Li3Pt2As (space group I41/amd); r2SCAN meta-GGA; calculated VBM–CBM gap: 0.00 eV
L10 Ni2FeGa (space group I4/mmm); r2SCAN meta-GGA; calculated VBM–CBM gap: 0.00 eV
SrY2F8 (space group P4/mmm); HSE06 hybrid DFT; calculated VBM–CBM gap: 8.98 eV
CsH2Br3 (space group C2/c); HSE06 hybrid DFT; calculated VBM–CBM gap: 5.71 eV
C15H14Br2O4 (space group P-1); r2SCAN+rVV10; calculated VBM–CBM gap: 2.69 eV
CdH2Se2O8 (space group P21/c); HSE06 hybrid DFT; calculated VBM–CBM gap: 4.90 eV
La2MgAu3Ga4 (space group P-4m2); r2SCAN meta-GGA; calculated VBM–CBM gap: 0.00 eV
Fe(SO4)2 (space group C2/m); HSE06 hybrid DFT; calculated VBM–CBM gap: 0.00 eV
Cs2NaAs (space group P63/mmc); HSE06 hybrid DFT; calculated VBM–CBM gap: 0.96 eV
CeBr3Cl (space group Imma); HSE06 hybrid DFT; calculated VBM–CBM gap: 1.93 eV
GaUCl6 (space group C2/m); HSE06 hybrid DFT; calculated VBM–CBM gap: 2.26 eV
V2O2F3 (space group P-1); HSE06 hybrid DFT; calculated VBM–CBM gap: 2.04 eV